First-principles data

[r2SCAN with HSE06 band edges] black ZnP₂, P vacancy, 4e site (0.38, 0.57, 0.72) (remark: further charges may be stable): number of unpaired electrons in the +1 charge state = 0.00, number of unpaired electrons in the 0 charge state = 1
[DFT-r2SCAN] SrAg₂ (space group Imma), (101) face, top layer Sr, then 2 Ag: work function φ = 2.24 eV
[DFT-r2SCAN] TmPtSi (space group Pnma), (100) face, top layer a half layer of Tm, then Si, Pt, Pt, Si and 2 Tm: azimuthally averaged tensile surface stress = 1.1 N/m
[r2SCAN with HSE06 band edges] CsTaB₂O₆ (space group Pmn2₁), substitutional Si impurity at the B site, growth conditions giving the lowest defect formation energy: charge-state +1 formation energy (E_F at the VB maximum) = -0.94 eV, charge-state 0 formation energy (E_F at the VB maximum) = 2.26 eV, charge-state -1 formation energy (E_F at the VB maximum) = 5.61 eV
[DFT-r2SCAN] pyrite-type NiS2 (space group Pa-3): energy above the convex hull = 0.0 meV/atom, crystal binding energy relative to isolated atoms = 3.95 eV per atom, crystal density = 4.42 g/cm3; vs experiment: density 4.435 g/cm³ (300 K)
[DFT-r2SCAN] Ba₂UO₂(PO₄)₂ (space group P1̄), (001) face, top layer P, then O, from the bulk band edges: VBM depth below vacuum = 7.99 eV
[r2SCAN with HSE06 band edges] PbZrO4 (space group I41/a), Pb vacancy, in equilibrium with the phases into which the crystal would decompose: charge-state +4 formation energy (E_F at the VB maximum) = -2.42 eV, charge-state +3 formation energy (E_F at the VB maximum) = -0.65 eV, charge-state +1 formation energy (E_F at the VB maximum) = 1.73 eV, charge-state 0 formation energy (E_F at the VB maximum) = 3.51 eV, charge-state -1 formation energy (E_F at the VB maximum) = 5.35 eV, charge-state -4 formation energy (E_F at the VB maximum) = 11.03 eV
[r2SCAN with HSE06 band edges] orthorhombic La₂TiO₅, substitutional N impurity at the O site, Wyckoff 4c, x = 0.26, y = 0.25, z = 0.38: free-to-bound emission linewidth at 300 K (electron capture in charge state 0) = 0.73 eV
[DFT-r2SCAN] Hf₂NiRuSb₂ (space group I4̄2d), (101) face, top layer HfSb, then Ru, HfSb and Ru, from the bulk band edges: VBM depth below vacuum = 4.24 eV
[DFT-r2SCAN] Ca4Al6O12Te (space group I-43m), neutral Ca vacancy, Ca-rich: defect formation energy = 8.28 eV
[DFT-r2SCAN] PbBiVO5 (space group C2/m), (11-1) surface, ending in Pb over O: theoretical electronic band gap of the surface = 2.82 eV
[r2SCAN+rVV10] Cu₂ZnSnTe₃Se (space group Cm), (010) face, top layer a half layer of CuTe, then CuTe: work function φ = 5.22 eV
[DFT-HSE06] MgAgAs-type ErPtSb, (100) face, top layer ErSb, then Pt, from the bulk band edges (remark: 4f levels left out): VBM depth below vacuum = 3.43 eV
[DFT-r2SCAN] Rb₃NaTiO₄ (space group P2₁/c), (101̄) face, top layer Na, then Rb, from the bulk band edges: VBM depth below vacuum = 4.00 eV
[DFT-r2SCAN] SrCu₂SiS₄ (space group I4̄2m), (100) face, top layer 2 S, then SrCu₂Si: specific surface energy = 0.44 J/m^2
[DFT-r2SCAN] Ti₂GeSi (space group P2₁/m), (100) face, top layer Ti, then Ge: specific surface energy = 1.64 J/m^2
[DFT-HSE06] GaP, defect pair of a substitutional O impurity at the P site and a substitutional Si impurity at the Ga site (remark: O_P–Si_Ga(-2) has rearranged away from the named sites): (0/-2) charge transition level above the VBM = 1.95 eV, (0/-2) charge transition level below the CBM = 0.29 eV
[DFT-HSE06] monoclinic Ga₂O₃, defect pair of a substitutional F impurity at the O site and a substitutional Ti impurity at the Ga site: pair binding energy (Fermi level at the host's own trapped hole's level, energy released on pairing) = -0.61 eV, pair binding energy (E_F at midgap, energy released on pairing) = -0.61 eV, pair binding energy (E_F at the CBM, energy released on pairing) = 0.05 eV, pair binding energy (neutral defects, energy released on pairing) = 0.05 eV
[DFT-r2SCAN] Sc₀.₂₅In₀.₇₅TaO₄ (space group P2/c), random solid solution: average nearest-neighbor distance d(In–O) = 2.17 Å, average nearest-neighbor distance d(Sc–O) = 2.13 Å
[DFT-r2SCAN] Ga(IO₃)₃ (space group P6₃), (112̄0) face, top layer a half layer of Ga, then O: theoretical electronic band gap of the surface = 3.29 eV
[DFT-HSE06] NaPO₃NH₃ (space group P6₃), H interstitial: (+1/-1) charge transition level above the VBM = 4.22 eV, (+1/-1) charge transition level below the CBM = 2.84 eV
[DFT-r2SCAN] Ni₅Pt (space group C2/m), (001) face, top layer Ni₂Pt, then 3 Ni: work function φ = 4.99 eV
[DFT-r2SCAN] ZnRh₁.₅Ga₀.₅O₄ (space group Fd3̄m), random solid solution: ΔE_f = -1.37 eV per atom
[DFT-r2SCAN] Ni3Ti-type ZrPt₃, (101̄1) face, top layer a half layer of Pt, then ZrPt₃ and, on the other side, top layer a half layer of Pt, then ZrPt: mean surface excess energy per unit area = 2.24 J/m^2, average isotropic surface stress (positive = tensile) = 2.7 N/m